{"compound": "Ti2SiN", "space_group": "P63/mmc, hexagonal", "method": "r2SCAN+D3(BJ)-ATM", "DOS near E_F (about ±0.4 eV) [states/eV per atom]": 0.391}
{"compound": "Sc5GaTe4", "space_group": "I4/m, tetragonal", "method": "HISS", "DOS near E_F (about ±0.4 eV) [states/eV per atom]": 0.376}
{"compound": "Cu2TiTe3", "space_group": "P21/m, monoclinic", "method": "LDA", "DOS near E_F (about ±0.4 eV) [states/eV per atom]": 0.323}
{"compound": "YbAl2", "space_group": "Fd-3m", "system": "neutral Al vacancy, 24-atom cell", "method": "BEEF-vdW", "DOS near E_F (about ±0.4 eV) [states/eV per atom]": 0.478}
{"compound": "HfNiCuIn", "space_group": "F-43m, cubic", "system": "Ti dopant on a Hf site, 1 in 8", "method": "BLYP", "DOS near E_F (about ±0.4 eV) [states/eV per atom]": 0.454}
{"compound": "W", "space_group": "Im-3m", "method": "r2SCAN+SOC", "DOS near E_F (about ±0.4 eV) [states/eV per atom]": 0.395}
{"compound": "Sr3ZrAl2O9", "space_group": "P-3m1, trigonal", "method": "HSE06", "DOS near E_F (about ±0.4 eV) [states/eV per atom]": 0.397}
{"compound": "ZrTa3C4", "space_group": "I4/mmm, tetragonal", "method": "r2SCAN+D3(BJ)+SOC", "DOS near E_F (about ±0.4 eV) [states/eV per atom]": 0.285}
{"compound": "Pt4S3Se3Te2", "space_group": "P1", "method": "mBEEF", "DOS near E_F (about ±0.4 eV) [states/eV per atom]": 0.253}
{"compound": "Sc5Ge3", "space_group": "P63/mcm", "method": "r²SCAN", "DOS near E_F (about ±0.4 eV) [states/eV per atom]": 0.572}
{"compound": "Mg9LaSc2", "space_group": "C2/m", "system": "neutral Sc vacancy, 36-atom cell", "method": "HSE06", "DOS near E_F (about ±0.4 eV) [states/eV per atom]": 0.639}
{"compound": "fcc Co", "system": "substitutional In impurity, 1 in 27", "method": "LDA", "DOS near E_F (about ±0.4 eV) [states/eV per atom]": 1.221, "spin polarisation of the electronic states near the Fermi level [%]": -56.06, "M_tot per cell [μ_B]": 40.69, "highest spin magnetic moment among all atomic sites [μ_B]": 1.650}
{"compound": "TiIrO4", "space_group": "Pmn21, orthorhombic", "system": "neutral O monovacancy (next to 2 Ir and 1 Ti), 48-atom cell", "method": "GGA-PBEsol", "remark": "doubtful: the average over energy may be far from the value at the Fermi level itself, and can even change the other way", "DOS near E_F (about ±0.4 eV) [states/eV per atom]": 0.325}
{"compound": "La8Al2Ge", "space_group": "C2/m, monoclinic", "method": "HSE06", "DOS near E_F (about ±0.4 eV) [states/eV per atom]": 0.794}
{"compound": "SrCaNb2O6", "space_group": "I-42m, tetragonal", "system": "Mg dopant on a Ca site, 1 in 4", "method": "HSEsol", "DOS near E_F (about ±0.4 eV) [states/eV per atom]": 0.245}
{"compound": "TiRu6Al5", "space_group": "I4/mmm, tetragonal", "system": "neutral Ru monovacancy (next to 8 Al), 24-atom cell", "method": "SOGGA11", "DOS near E_F (about ±0.4 eV) [states/eV per atom]": 0.694}
{"compound": "Mg6ZnGa", "space_group": "Amm2, orthorhombic", "method": "LDA", "DOS near E_F (about ±0.4 eV) [states/eV per atom]": 0.333}
{"compound": "MnRu2Sb", "space_group": "Fm-3m, cubic", "system": "Cr dopant on a Mn site, 1 in 8", "method": "r²SCAN", "DOS near E_F (about ±0.4 eV) [states/eV per atom]": 0.470, "spin polarisation of the electronic states near the Fermi level [%]": 84.34, "M_tot per cell [μ_B]": 31.66, "highest spin magnetic moment among all atomic sites [μ_B]": 3.828}
{"compound": "Zr4BTe4", "space_group": "C2/m", "method": "LDA", "DOS near E_F (about ±0.4 eV) [states/eV per atom]": 0.378}
{"compound": "Ta5VCN5", "space_group": "P3m1, trigonal", "system": "Sn dopant on a vanadium site, 1 in 4", "method": "r²SCAN", "DOS near E_F (about ±0.4 eV) [states/eV per atom]": 0.327}
{"compound": "Y3PSb2", "space_group": "C2/m, monoclinic", "method": "GGA-PBEsol", "DOS near E_F (about ±0.4 eV) [states/eV per atom]": 0.202}
{"compound": "SnZnGe2O6", "space_group": "R3, rhombohedral", "method": "LDA", "DOS near E_F (about ±0.4 eV) [states/eV per atom]": 0.126}
{"compound": "VMo2", "space_group": "Cmcm, orthorhombic", "method": "HISS", "DOS near E_F (about ±0.4 eV) [states/eV per atom]": 0.470}
{"compound": "Ta2WMoP4", "space_group": "P-6m2, hexagonal", "system": "neutral H at an interstitial site, 32-atom cell", "method": "r2SCAN+D3(BJ)", "DOS near E_F (about ±0.4 eV) [states/eV per atom]": 0.405}